Simulation summary

When the gas-phase reaction CHI3 → CHI2 + I is calculated with CCSD(T)//PBE0-D3(BJ), the bond dissociation enthalpy at 298 K is 188.8 kJ/mol.
When the gas-phase reaction Sb(OH)3 → Sb(OH)2 + OH is calculated with CCSD(T)//PBE0-D3(BJ) (remark: not checked against measurements), the bond dissociation enthalpy at 298 K is 377.6 kJ/mol.
When the gas-phase reaction La(OH)3 → La(OH)2 + OH is calculated with CCSD(T)//PBE0-D3(BJ) (remark: not checked against measurements), the bond dissociation enthalpy at 298 K is 502.0 kJ/mol.
When the gas-phase reaction TeH(SH) → TeH + SH is calculated with ωB97M(2)//PBE0-D3(BJ) (remark: not checked against measurements; spin-orbit coupling is treated only roughly), the bond dissociation enthalpy at 298 K is 212.8 kJ/mol.
We ran r²SCAN-D4//PBE0-D3(BJ) on the gas-phase reaction InCl2(hmds) → InCl2 + hmds (hmds: bis(trimethylsilyl)amido) (remark: not checked against measurements) and found that its bond dissociation enthalpy at 298 K is 295.8 kJ/mol.
We ran PBE0-D3(BJ) on the gas-phase reaction Fe(CO)4(NCMe) → Fe(CO)3(NCMe) + CO (NCMe: acetonitrile) (remark: this method missed its lab check; a ground state's spin is unsure) and found that its bond dissociation enthalpy at 298 K is 114.1 kJ/mol and its reaction entropy at 298 K and 1 bar is 192 J/(mol K).
We ran ωB97M(2)//PBE0-D3(BJ) on the gas-phase reaction Li(thd) → Li + thd (thd: 2,2,6,6-tetramethyl-3,5-heptanedionato) (remark: not checked against measurements) and found that its bond dissociation enthalpy at 298 K is 485.7 kJ/mol.
When the gas-phase reaction Si(NMe2)3(NSi2H6) → Si(NMe2)3 + NSi2H6 (NSi2H6: disilylamido) is calculated with CCSD(T)//PBE0-D3(BJ) (remark: not checked against measurements), the bond dissociation enthalpy at 298 K is 507.0 kJ/mol.
When the gas-phase reaction HfF4(OMe2) → HfF4 + Me2O is calculated with ωB97M(2)//PBE0-D3(BJ) (remark: not checked against measurements), the bond dissociation enthalpy at 298 K is 90.5 kJ/mol.
We ran ωB97M(2)//PBE0-D3(BJ) on the gas-phase reaction SiH2(OH2) → SiH2 + H2O (remark: not checked against measurements) and found that its bond dissociation enthalpy at 298 K is 60.2 kJ/mol.
When the gas-phase reaction AsEt2 → AsEt + Et is calculated with CCSD(T)//PBE0-D3(BJ), the bond dissociation enthalpy at 298 K is 237.9 kJ/mol.
When the gas-phase reaction Al(SiCl3)Cl2 → AlCl2 + SiCl3 is calculated with r²SCAN-D4//PBE0-D3(BJ) (remark: not checked against measurements), the bond dissociation enthalpy at 298 K is 264.0 kJ/mol.